Simulation summary

RbCo(SO4)2 in P-1, #2 / r²SCAN+U shifted to the HSE06 gap / calculated absorption onset relative to the band gap 0.03 eV / direct absorption edge (α = 10 μm⁻¹) 2.87 eV / α at 589 nm (direct transitions only) 0.00 per μm / ideal PCE at 0.5 μm absorber thickness (direct transitions only) 8.0 %
LiBaBiS3 in P21/m, #11 / r²SCAN shifted to the HSE06 gap+SOC / calculated absorption onset relative to the band gap 0.06 eV / direct absorption edge (α = 10 μm⁻¹) 2.44 eV / α at 589 nm (direct transitions only) 2.5 per μm / ideal PCE at 0.5 μm absorber thickness (direct transitions only) 22.5 %